{"compound": "Ba5Bi2OSe", "space_group": "P4/mmm", "method": "r2SCAN+rVV10", "nearest-neighbour bond length d(Ba–O) [Å]": 2.59, "nearest-neighbour bond length d(Ba–Se) [Å]": 3.14, "nearest-neighbour bond length d(Ba–Bi) [Å]": 3.65}
{"compound": "Pt2Rh4Ta", "space_group": "P1", "method": "r²SCAN", "nearest-neighbour bond length d(Ta–Rh) [Å]": 2.66, "nearest-neighbour bond length d(Rh–Pt) [Å]": 2.67, "shortest Rh–Rh bond length [Å]": 2.67}
{"compound": "Ru5Sc6Sn", "space_group": "Immm", "method": "r²SCAN", "nearest-neighbour bond length d(Sc–Ru) [Å]": 2.73, "nearest-neighbour bond length d(Sc–Sn) [Å]": 2.92}
{"compound": "ordered Pd3Ga0.5Al0.5", "space_group": "Cmmm", "method": "r²SCAN", "nearest-neighbour bond length d(Pd–Al) [Å]": 2.51, "nearest-neighbour bond length d(Pd–Ga) [Å]": 2.51}
{"compound": "C16H14ClNO", "space_group": "P21", "method": "r2SCAN+rVV10", "nearest-neighbour bond length d(C–H) [Å]": 1.08, "shortest C–C bond length [Å]": 1.39, "nearest-neighbour bond length d(C–N) [Å]": 1.44, "nearest-neighbour bond length d(O–N) [Å]": 1.44, "nearest-neighbour bond length d(C–Cl) [Å]": 1.75}
{"compound": "Y8P3S4", "space_group": "C2/m", "method": "r²SCAN", "nearest-neighbour bond length d(Y–P) [Å]": 2.75, "nearest-neighbour bond length d(Y–S) [Å]": 2.75}
{"compound": "Nb6AuAl", "space_group": "Pm-3", "method": "r²SCAN", "shortest Nb–Nb bond length [Å]": 2.59, "nearest-neighbour bond length d(Nb–Al) [Å]": 2.91, "nearest-neighbour bond length d(Nb–Au) [Å]": 2.91}
{"compound": "C28H46Ni", "space_group": "P-1", "method": "r2SCAN+rVV10", "nearest-neighbour bond length d(C–H) [Å]": 1.08, "shortest C–C bond length [Å]": 1.43, "nearest-neighbour bond length d(Ni–C) [Å]": 2.16}